With DFT-HSE06, we obtain for a silicon dangling bond with three carbon back bonds near the interface between SiO<sub>2</sub> and the polar surfaces of 4H-SiC (0.8 Å into the 4H-SiC from interface 1, the Si face, (0001), of 4H-SiC against SiO2, total charge 0, reaction: Si-H + H′2 → Si-H′ + HH′) (remark: one path at one site in one model; an end point may not be fully relaxed; the products have a lower arrangement; this method missed its lab check) a final-state energy minus the summed energies of the separate neutral passivated site and gas-phase H<sub>2</sub> molecule of 0.19 eV.